Task: estimate the LDA on r2SCAN+rVV10 geometries result for an orthorhombic (Pca2_1) Hf₀.₅Zr₀.₅O₂(001) ferroelectric capacitor with Mo(110) electrodes at zero bias (8 cation planes thick, ordered alloy, bcc Mo strained to fit the film, abrupt single-domain model, polarization counted from cubic fluorite, with La in place of all the outermost cations and 1/2 O removed for each outermost cation at its top interface, at the bottom electrode) (remark: the same calculation in r2SCAN+rVV10 missed its lab check; includes any change in the interface's bonding).
Answer: n-type SBH difference between polarization states (away from minus toward the electrode) 0.10 eV

Q: What does RPBE on r2SCAN+rVV10 geometries give for a ferroelectric Pca2_1 ZrO₂(001) film sandwiched between Ti-terminated TiN(111) electrodes under short-circuit conditions (8 cation planes thick, rock-salt TiN strained to fit the film, abrupt single-domain model, polarization counted from cubic fluorite, with 1/2 N added for each outermost cation at its top interface, at the bottom electrode) (remark: the same calculation in r2SCAN+rVV10 missed its lab check; a band edge is near the Fermi level in r2SCAN+rVV10, so carriers may spill into the film; electrons in the film probably pin an interface's barrier; includes any change in the interface's bonding)?
A: The n-type SBH difference between polarization states (away from minus toward the electrode) is 0.59 eV.